crystal & system & theory & remark & result \\
\hline
a bilayer of PtSSe (S-Pt-Se from the bottom) on ZrS2 with its upper layer shifted 5/6 of the cell's long diagonal from AbC CaB stacking & sites lettered from the bottom, anions in capitals, strained to a common lattice, AbC AbC is at 1/3 & r2SCAN+rVV10 & not checked against measurements & total energy relative to the AbC AbC-stacked bilayer 65.21 meV per unit cell; vertical separation between the closest atomic planes of neighboring layers 3.345 Å; electrostatic potential jump from the vacuum below to the vacuum above 778.3 mV \\
bilayer with HfS$_2$ below and PtSSe above, AbC CaB stacking, PtSSe layered Se-Pt-S from the bottom & stacking listed bottom to top, anions in uppercase, layers strained to a common in-plane lattice constant & HSE06-D3(BJ) on r2SCAN+rVV10 geometries & not checked against measurements; sensitive to the layer spacing, which this method didn't relax & total energy relative to the AbC AbC-stacked bilayer 133.84 meV per unit cell \\